{"compound": "HfZrO4", "space_group": "Pc", "system": "W on Hf's site next to a vacancy of Hf, polar orthorhombic phase, Hf and Zr in alternate (001) planes, charge -3, spin 1/2, about C1 symmetry, nucleus: Zr with 7 O at 2.04 to 2.27 Å, 3.49 Å from the atom with the most spin", "method": "PBEsol on HSE06 geometries", "remark": "not checked against measurements", "quadrupole interaction constant eQV_zz/h for zirconium-91 [MHz]": 22.7}
{"compound": "monoclinic O2Zr", "space_group": "P2_1/c, #14", "system": "La-N pair (La_Zr–N_O), charge +3, spin 1/2, on the O site with 3 Zr at a mean 2.09 Å, about C1 symmetry, nucleus: Zr with 7 O at 2.02 to 2.30 Å and 1 N at 2.58 Å, 2.58 Å from the atom with the most spin", "method": "DD-PBE0 on HSE06 geometries", "remark": "the sign means little, as η is near 1", "quadrupole interaction constant eQV_zz/h for zirconium-91 [MHz]": -36.8}